First-principles data

1. ZrGe2C3 [Imm2, #44]: PBEsol hole mass (harmonic mean over directions) 0.665 m_e, shear modulus (Hill average) 53.43 GPa, Young's modulus (Hill average) 144.3 GPa, Poisson's ratio (Hill average) 0.350, longitudinal speed of sound in a polycrystal 6.404 km/s
2. Al3B2As5 [Imm2, #44]: BEEF-vdW hole mass (harmonic mean over directions) 0.206 m_e